Calculated properties

amorphous SnMgOx (Sn:Mg = 76:24)
functional: r²SCAN+rVV10
remark: a learned potential made the glass; this method failed its lab check; its conductivities tend to be low
κ_AF at 300 K: 0.832 W m⁻¹ K⁻¹
thermal diffusivity at 300 K: 0.334 mm²/s

amorphous As30Ge24S26Se20
functional: r²SCAN+rVV10
remark: a learned potential made the glass; this method failed its lab check; its conductivities tend to be low
κ_AF at 300 K: 0.162 W m⁻¹ K⁻¹
thermal diffusivity at 300 K: 0.115 mm²/s

amorphous HfLaAlOx (Hf:La:Al = 48:29:23)
functional: r²SCAN+rVV10
remark: a learned potential made the glass; this method failed its lab check; its conductivities tend to be low
κ_AF at 300 K: 0.752 W m⁻¹ K⁻¹
thermal diffusivity at 300 K: 0.321 mm²/s

amorphous Hf52Sc48 oxynitride with 50% N
functional: r²SCAN+rVV10
remark: a learned potential made the glass; this method failed its lab check; its conductivities tend to be low
κ_AF at 300 K: 0.853 W m⁻¹ K⁻¹
thermal diffusivity at 300 K: 0.348 mm²/s